First-principles data

Task: estimate the HSE06-D3(BJ) on r2SCAN+rVV10 geometries result for one N atom on free-standing monolayer 1H-MoS2 with O in place of one S of the upper face (remark: r2SCAN+rVV10 missed the one such barrier measured; the atom probably desorbs more easily than it passes; partly strain, at r2SCAN+rVV10's lattice constant).
Answer: translocation barrier from the upper-side landing site 1.45 eV, barrier to pass through the sheet from where it lands, from below 1.43 eV and barrier to pass through the sheet from its deepest site 1.58 eV

Q: What does HSE06+rVV10 on r2SCAN+rVV10 geometries give for one Cd adatom on free-standing monolayer 1T-PtSe2 with one Pt vacancy (remark: not checked against measurements; may not be converged; a trap on the path costs more to leave; from below, a trap on the path costs more to leave; leaving the opening costs more; this method shows no barrier at that structure)?
A: The E_b(top→bottom) through the sheet, referenced to the landing site is -0.16 eV.

Task: estimate the r2SCAN+rVV10 result for an individual Br atom on a defect-free, free-standing trigonal prismatic (1H) WS2 monolayer (remark: r2SCAN+rVV10 missed the one such barrier measured; bonds of the sheet break open; new bonds form within the sheet; the atom probably desorbs more easily than it passes).
Answer: barrier to cross the sheet from the site where it first adsorbs 9.84 eV

Task: estimate the rev-vdW-DF2 on r2SCAN+rVV10 geometries result for one Ta atom on free-standing single-layer h-BN with one missing B atom, under 4% biaxial tensile strain (remark: not checked against measurements; assumes that the spin changes freely; leaving the opening costs more).
Answer: activation energy for penetration of the sheet from the site where it lands 0.15 eV

Task: estimate the r2SCAN+rVV10 result for single Sn atom on unsupported 1H-phase WS2 monolayer with a pore left by removing one W and its full shell of six S (remark: not checked against measurements; the empty opening is metastable; the atom falls into the opening, which then holds it; leaving the opening costs more).
Answer: activation energy for penetration of the sheet from the site where it lands 0.00 eV

Task: estimate the r2SCAN+rVV10 result for Nb single atom + V_Te(top) + V_Te(bottom), same column, in free-standing 1H-MoTe2 monolayer (remark: not checked against measurements; leaving the opening costs more).
Answer: activation energy for penetration of the sheet from the site where it lands 0.90 eV

Task: estimate the rev-vdW-DF2 on r2SCAN+rVV10 geometries result for one O atom on free-standing graphene with a divacancy whose 4 rim atoms are replaced by O (remark: r2SCAN+rVV10 missed the one such barrier measured; bonds of the sheet break open; a lower site may be missing; only between two bound sites, not for getting free; changing places with one of the sheet's atoms may be far easier; changing places with one of the sheet's atoms is probably far easier; partly strain, at r2SCAN+rVV10's lattice constant).
Answer: barrier to cross the sheet from the site where it first adsorbs 1.47 eV

Q: What does r2SCAN+rVV10 give for one Cr atom adsorbed on 6% biaxially tensile-strained free-standing pristine monolayer 1H-MoS2 (remark: not checked against measurements; assumes that the spin changes freely)?
A: The activation energy for penetration of the sheet from the site where it lands is 1.06 eV.

Task: estimate the RPBE on r2SCAN+rVV10 geometries result for lone Pb adatom on a suspended h-BN sheet, one layer thick, with a tetravacancy of one N and its three neighbours, its 6 edge atoms replaced by O (remark: not checked against measurements; assumes that the spin changes freely).
Answer: activation energy for penetration of the sheet from the site where it lands 1.60 eV

Task: estimate the HSE06+rVV10 on r2SCAN+rVV10 geometries result for single Sc atom on freestanding 1T-HfSe2 monolayer with one Se vacancy in the top Se layer (remark: not checked against measurements; may not be converged).
Answer: E_b(top→bottom) through the sheet, referenced to the landing site 2.08 eV and penetration barrier from below, relative to the landing site 2.05 eV

Task: estimate the RPBE-D3(0) on r2SCAN+rVV10 geometries result for an individual P atom on a defect-free, free-standing trigonal prismatic (1H) MoS2 monolayer (remark: r2SCAN+rVV10 missed the one such barrier measured; the atom probably desorbs more easily than it passes; partly strain, at r2SCAN+rVV10's lattice constant).
Answer: barrier to cross the sheet from the site where it first adsorbs 3.27 eV

Q: What does HSE06+rVV10 on r2SCAN+rVV10 geometries give for Cs single atom on pristine 1T-phase PtS2 monolayer, free-standing (remark: not checked against measurements)?
A: The activation energy for penetration of the sheet from the site where it lands is 8.42 eV.